* gaseous BCl2(NH3), name: amminedichloroboron: binary-encounter-Bethe (BEB) theory on G0W0 levels//ωB97X-D3(BJ) (remark: not checked against measurements) total electron-impact ionization cross section at 8 eV 0.188 Å², total electron-impact ionization cross section at 10 eV 0.534 Å², total electron-impact ionization cross section at 12 eV 1.10 Å², total electron-impact ionization cross section at 15 eV 2.89 Å², total electron-impact ionization cross section at 20 eV 5.70 Å², total electron-impact ionization cross section at 30 eV 9.58 Å²
* gaseous AlMePh, name: methyl(phenyl)aluminium: binary-encounter-Bethe (BEB) theory on G0W0 levels//ωB97X-D3(BJ) (remark: not checked against measurements) total electron-impact ionization cross section at 8 eV 0.128 Å², total electron-impact ionization cross section at 10 eV 0.833 Å², total electron-impact ionization cross section at 12 eV 2.14 Å², total electron-impact ionization cross section at 15 eV 4.77 Å², total electron-impact ionization cross section at 20 eV 9.56 Å², total electron-impact ionization cross section at 30 eV 16.0 Å²
* gaseous SnH2(NMe2), name: (dimethylamido)dihydridotin: binary-encounter-Bethe (BEB) theory on G0W0 levels//ωB97X-D3(BJ) (remark: not checked against measurements) total electron-impact ionization cross section at 8 eV 0.0729 Å², total electron-impact ionization cross section at 10 eV 0.596 Å², total electron-impact ionization cross section at 12 eV 1.36 Å², total electron-impact ionization cross section at 15 eV 3.02 Å², total electron-impact ionization cross section at 20 eV 6.28 Å², total electron-impact ionization cross section at 30 eV 10.6 Å²
* gaseous CoCp(CO), name: carbonyl(cyclopentadienyl)cobalt: binary-encounter-Bethe (BEB) theory on Hartree-Fock orbitals with an ωB97M-V threshold (remark: not checked against measurements) total electron-impact ionization cross section at 8 eV 0.0685 Å², total electron-impact ionization cross section at 10 eV 0.565 Å², total electron-impact ionization cross section at 12 eV 1.43 Å², total electron-impact ionization cross section at 15 eV 2.62 Å²
* gaseous Rh(MeCp)(C4H6), name: (butadiene)(methylcyclopentadienyl)rhodium: binary-encounter-Bethe (BEB) theory on G0W0 levels//ωB97X-D3(BJ) (remark: not checked against measurements) total electron-impact ionization cross section at 8 eV 0.201 Å², total electron-impact ionization cross section at 10 eV 1.59 Å², total electron-impact ionization cross section at 12 eV 3.58 Å², total electron-impact ionization cross section at 15 eV 7.42 Å², total electron-impact ionization cross section at 20 eV 14.5 Å², total electron-impact ionization cross section at 30 eV 24.5 Å²